Crystal	Space group	Method	Result
Ti3N2	R-3c	r2SCAN+DMFT at 600 K with no U on the anions	ratio of DMFT to DFT optical spectral weight up to 0.5 eV 97 %; T_vis of a 10 nm film from DMFT 27.9 %; solar absorptivity of the planar metal surface from dynamical mean-field theory 47 %; optical absorption coefficient α at λ = 633 nm (DMFT) 59.4 per μm; reflectance at a wavelength of 633 nm from dynamical mean-field theory 52 %; PM-phase bandgap E_g in the DMFT calculation of optical spectra 0.0 eV
Ti₆ON	No. 163	r2SCAN+DMFT at 600 K with no U on the anions	ratio of DMFT to DFT optical spectral weight up to 0.5 eV 102 %; DMFT-calculated visible light transmission (VLT) through a 10 nm metal layer 23 %; solar absorptance α_s of a planar surface (DMFT) 44.9 %; optical absorption coefficient α at λ = 5000 nm (DMFT) 14.0 per μm; reflectance at a wavelength of 5000 nm from dynamical mean-field theory 68 %; PM-phase bandgap E_g in the DMFT calculation of optical spectra 0.0 eV
Ti₃CN₂	No. 71	r2SCAN+DMFT at 600 K with no U on the anions	ratio of DMFT to DFT optical spectral weight up to 0.5 eV 94 %; DMFT-calculated visible light transmission (VLT) through a 10 nm metal layer 60 %; solar absorptance α_s of a planar surface (DMFT) 42.3 %; optical absorption coefficient α at λ = 5000 nm (DMFT) 59.5 per μm; reflectance at a wavelength of 5000 nm from dynamical mean-field theory 96 %; PM-phase bandgap E_g in the DMFT calculation of optical spectra 0.0 eV
spinel LiTi₂O₄	No. 227	r2SCAN+DMFT at 600 K with no U on the anions	ratio of DMFT to DFT optical spectral weight up to 0.5 eV 79 %; DMFT-calculated visible light transmission (VLT) through a 10 nm metal layer 95 %; solar absorptance α_s of a planar surface (DMFT) 78.6 %; optical absorption coefficient α at λ = 5000 nm (DMFT) 20.2 per μm; reflectance at a wavelength of 5000 nm from dynamical mean-field theory 89 %; PM-phase bandgap E_g in the DMFT calculation of optical spectra 0.0 eV